Calculated properties

LiF(100) surface, ligand transfer F* + Si(CH3)4 → CH3* + SiF(CH3)3, which hands CH3 to a top Li atom (originally bonded to 5 F), 1.18 nm² cell by RPBE//r²SCAN+rVV10 (remark: not checked against measurements; includes a rearrangement after desorption) → energy change on desorption of the gaseous product -1.28 eV
clean rutile-type SnO2(110), etch step *Sn + *OH + HBr(g) → *Sn-Br + H2O(g) (HBr turning OH into H2O; once the site has reacted with 1 HBr), 1.29 nm² cell by rev-vdW-DF2//r²SCAN+rVV10 (remark: not checked against measurements; a better way to the gas may need less; sensitive to the slab's thickness) → E_des of the gaseous product 1.96 eV
bare GaP(110), etch step *Ga + *PH2 + HBr(g) → *Ga-Br + PH3(g) (HBr turning PH2 into PH3; once the site has reacted with 2 HBr), 1.25 nm² cell by RPBE//r²SCAN+rVV10 (remark: not checked against measurements; a better way to the gas may need less) → energy change on desorption of the gaseous product 0.02 eV
α-quartz SiO2 (10-10) slab, vicinal silanol coverage 7.6 nm⁻², etch step (*O)3Si(OH) + H2O(g) + H2O(g) → (*O)2Si(OH)2 + *OH + H2O(g) (H2O breaking the Si-O back bond, with a second H2O as the proton's relay), 1.31 nm² cell by HSE06-D3(BJ)//r²SCAN+rVV10 (remark: not checked against measurements; a better way to the gas may need less) → E_des of the gaseous product 0.72 eV